Simulation summary

formula & case & theory & remark & Al 2p3/2 core-level shift with respect to the substrate line [eV] \\
\hline
amorphous Al$_{2}$O$_{3}$ with 7.2 F atoms/nm² & surface Al atom (bonded to F and 2 O, and to F of the adsorbate; 1.0 Å below the adsorbate-free surface's top heavy atom) beside intact adsorbed WF6, surface coverage 0.90 nm⁻² & PBEsol ΔSCF on r²SCAN+rVV10 geometries & its lab check passed, but had no case like this; one small patch, and a learned potential made the glass; the surface is metastable, as it has a lower form; a bond of the surface opens & 0.12 \\